Compound	Symmetry	Case	Functional	Remark	Isotropic ²⁹Si hyperfine coupling a [MHz]	Axial ²⁹Si hyperfine coupling b (A∥ = a + 2b) [MHz]
diamond cubic Si	Fd-3m	Zn on Si's site next to interstitial Co, charge -1, spin 1, about C3v symmetry, nucleus: Si with 4 Si at 2.34 to 2.37 Å, 4.44 Å from the atom with the most spin, mean of 6 alike	HSE06	the isotropic part lacks core polarization	-5.20	-0.41
4H-silicon carbide	P6₃mc	complex of a beryllium atom occupying a silicon lattice site and a hydrogen interstitial defect, 4H polytype, charge 0, spin 1/2, on the quasi-cubic site of Si, about C1 symmetry, nucleus: Si with 4 C at 1.86 to 1.90 Å, 1.86 Å from the atom with the most spin	PBEsol on HSE06 geometries	the isotropic part lacks core polarization	9.47	0.17